r2SCAN+rVV10 predicts that t-phase Hf0.5Zr0.5O2 (P42/nmc) with 12.5% Sb (cation-site basis) and 3.12% compensating O vacancies (O-site basis) (stress-free, one quasi-random Hf14Zr14Sb4O62 cell) (remark: the tetragonal cell is distorted, and is tetragonal only on average) has a Bader charge of Sb (average) of 2.00 e, a Bader charge of Hf (average) of 2.73 e, a Bader charge of Zr (average) of 2.69 e and a Bader charge of O (average) of -1.35 e.